DFT results

| Compound | Case | Method | Kinetic energy of the aluminum atom's motion normal to the surface at 55.62 fs into the trajectory [eV] | Kinetic energy of the aluminum atom's motion normal to the surface at 67.84 fs into the trajectory [eV] | Kinetic energy of the aluminum atom's motion normal to the surface at 83.01 fs into the trajectory [eV] |
|---|---|---|---|---|---|
| bare AlN(10-10) slab | recoil ejection of Al from the surface, kick 25° from the outward normal at a random open azimuth to the Al atom, which has 3 Al-N bonds to the surface and lies 0.21 Å below the highest atom, 0.93 nm² cell at 0 K, one trajectory after a recoil of 15.51 eV | r2SCAN molecular dynamics | 2.30 | 1.66 | 1.22 |